{"formula": "AgCuAl3", "sg": "I4mm", "xc": "EAM (force field)", "remark": "without LO-TO splitting", "highest Γ-point phonon frequency [1/cm]": 273}
{"formula": "Ga2InAsSb2", "sg": "Imm2", "case": "uniaxially strained by +4.5% along [001], zero transverse strain", "xc": "r²SCAN", "remark": "without LO-TO splitting", "highest Γ-point phonon frequency [1/cm]": 220}
{"formula": "GaAlPSb", "sg": "P-4m2", "xc": "GGA-PBEsol", "remark": "without LO-TO splitting", "highest Γ-point phonon frequency [1/cm]": 395}
{"formula": "stannite Cu2ZnSiTe4", "sg": "I-42m", "xc": "r²SCAN", "remark": "without LO-TO splitting", "highest Γ-point phonon frequency [1/cm]": 347}
{"formula": "Cs3RbNa2Sb2", "sg": "P3m1", "xc": "HSE", "remark": "without LO-TO splitting", "highest Γ-point phonon frequency [1/cm]": 131}
{"formula": "Ac4N2Se3", "sg": "C2/m", "xc": "GGA-PBEsol", "remark": "without LO-TO splitting", "highest Γ-point phonon frequency [1/cm]": 542}
{"formula": "RhPd5", "sg": "P4/mmm", "case": "-3% isotropic strain within the (100) plane", "xc": "HSE", "remark": "without LO-TO splitting", "highest Γ-point phonon frequency [1/cm]": 244}
{"formula": "Hg3Zn5S5Se3", "sg": "P3m1", "case": "-1.2% isotropic strain within the (0001) plane", "xc": "Stillinger-Weber (force field)", "remark": "without LO-TO splitting", "highest Γ-point phonon frequency [1/cm]": 453}
{"formula": "MoZr2N", "sg": "Immm", "xc": "PET-MAD-S 1.6 (machine-learned potential)", "remark": "without LO-TO splitting", "highest Γ-point phonon frequency [1/cm]": 688}
{"formula": "rock-salt NbC", "sg": "Fm-3m", "case": "+5.4% shear strain between [110] and [001]", "xc": "GGA-PBEsol", "remark": "without LO-TO splitting", "highest Γ-point phonon frequency [1/cm]": 544, "experiment": "unstrained NbC (Fm-3m): zone-centre TO phonon = 17 THz, or 567 cm⁻¹ (zone-centre optical mode, TO and LO not distinguished)"}
{"formula": "Sc2HfRh2", "sg": "P-3m1", "xc": "GGA-PBEsol", "remark": "without LO-TO splitting", "highest Γ-point phonon frequency [1/cm]": 241}
{"formula": "NaLi2Zr3Rh3Sn3", "sg": "Imm2", "case": "under an applied pressure of 3 GPa", "xc": "HSE", "remark": "without LO-TO splitting", "highest Γ-point phonon frequency [1/cm]": 411}